Computed values

When a (100) surface slab of Rh-Pt compound Rh$_3$Pt$_7$ (approximately 14 Å thick, {110} in cubic notation) is calculated with HSE06, the calculated VBM–CBM gap is 0.00 eV.